DFT results

formula	system	functional	remark	result
hydroxylated β-Ga2O3(010) at a terminal OH coverage of 5.8 nm⁻² and a bridging OH coverage of 5.8 nm⁻²	N atom (in H3N2; bonded to 2 H and N; accepting an H bond from O, donating an H bond to O) of the adsorbed product of the step OH* + N2H4 → NHNH2* + H2O, coverage 0.73 per nm²	r2SCAN+rVV10	the product may have lower forms	shortest bond length N-H 1.01 Å; longest bond length N-H 1.02 Å; bond length N-N 1.46 Å; hydrogen-bond length from H to its acceptor (accepted from O) 2.33 Å; hydrogen-bond length from H to its acceptor (donated to O) 2.21 Å; height above the adsorbate-free surface's top heavy atom 0.9 Å
clean AlN(10-10)	N atom (in H3N2; bonded to 2 H and N, and to Al of the surface; donating an H bond to N) of the adsorbed product of the step N2H4 → NHNH2* + H* (N2H4 dissociates at a bond to H), coverage 1.08 per nm²	r2SCAN+rVV10	the product may have lower forms	shortest bond length N-H 1.02 Å; longest bond length N-H 1.03 Å; bond length N-N 1.47 Å; bond length N-Al (to the surface) 2.02 Å; hydrogen-bond length from H to its acceptor (donated to N) 2.26 Å; height above the adsorbate-free surface's top heavy atom 1.7 Å
aminated monoclinic HfO2(001) slab with 3.8 NH2 and 3.8 OH per nm², both in bridge sites	surface N atom (bonded to 2 H and Hf, and to C of the adsorbate; 0.7 Å above the adsorbate-free surface's top heavy atom) beside intact adsorbed hexafluoroacetylacetone (enol), coverage 0.95 per nm²	r2SCAN+rVV10	the surface is metastable, as it has a lower form; at best metastable, as a reacted form is lower; a bond of the surface opens	shortest bond length N-H 1.01 Å; longest bond length N-H 1.02 Å; bond length N-Hf 2.44 Å; bond length N-C (to the adsorbate) 1.50 Å
hydroxylated α-Al2O3(0001) surface with 5.1 terminal and 5.1 bridging OH groups per nm²	N atom (in C2H8N, which has no bond to the surface; bonded to 2 H and 2 C; donating 2 H bonds to O) of reacted HNMe2 (turned into C2H8N (with H from the slab, with no bond to the surface)), coverage 0.73 per nm²	r2SCAN+rVV10	other products may be lower	shortest bond length N-H 1.05 Å; longest bond length N-H 1.06 Å; bond length N-C 1.48 Å; shortest hydrogen-bond length from H to its acceptor (donated to O) 1.61 Å; height above the adsorbate-free surface's top heavy atom 1.2 Å